Calculations on an added In atom in a-Mo2C (relaxed from the largest voids, site-averaged) with RPBE on r2SCAN geometries (remark: not checked against measurements; a learned potential made the glass) yield a solution energy (against bulk In) of 2.32 eV.
Calculations on a Zn atom (bonded to 4 O; 2.95 Å from the defect) at an O vacancy (charge +2; the missing O was bonded to 1 Ga and 2 Zn; nearest metals Zn at 2.1 Å, Zn at 2.1 Å, Ga at 2.5 Å, Zn at 2.9 Å and Zn at 3.3 Å) in amorphous oxide of Ga and Zn in the atomic ratio 1:2 with DFT-r2SCAN (remark: not checked against measurements; a learned potential made the glass; includes a lasting rearrangement of the glass; without the cell's charged background, about 0.2 eV higher per unit of positive charge; with the core hole its sign may differ) yield an initial-state Zn 1s binding-energy shift (relative to its element's mean in the defect-free film) of 0.08 eV and an initial-state Zn 1s binding-energy shift (relative to the same atom without the defect) of 0.16 eV.
Calculations on tantalum diffusing through bulk iridium with DFT-r2SCAN (remark: this method missed its lab check) yield a migration barrier of the pair of substitutional Ta and a vacancy on Ir sites of 2.84 eV.
Calculations on the aqueous cleavage of the Sn-O bond of Sn(OH)3-OSn(OH)3 (a cluster model of SnO2) by HF2⁻ (4 further explicit waters, etchant at 1 mol/L, an alternative to the lowest path found, a path on which the metal first binds the new group) with ωB97M-V/C-PCM//B3LYP-D4 (remark: this method missed its lab check; the metal has fewer neighbors than in many solids, so may react far more easily than its film; the metal may hold too few waters; ωB97M-V's barriers on metals are below measured ones; forms with a further bridge, which can be much lower, were left out) yield a Gibbs energy barrier at 25 °C (largest rise from the reactants or any minimum reached first) of 65.4 kJ/mol.